DFT results

With DFT (r2SCAN), we obtain for Bi$_4$Mn$_2$Fe$_2$O$_{11}$ (P1, No. 1) a largest atomic moment of 3.89 μB, a magnetisation of 0.00 T and a lead of parallel spins over the best other order of -184 meV per magnetic atom. With DFT (r2SCAN), we obtain for KCoCrF$_6$ (F$\bar{4}$3m, No. 216) a theoretical least direct gap of 1.91 eV. Calculations on Ti$_3$Ta$_3$Se$_8$ (P$\bar{6}$, No. 174) with r²SCAN+rVV10 yield a net moment of 0.00 μB per atom. With DFT (r2SCAN), we obtain for Tl$_4$NpO$_5$ (I4/m, No. 87) a volume of 19.4 Å³ per atom.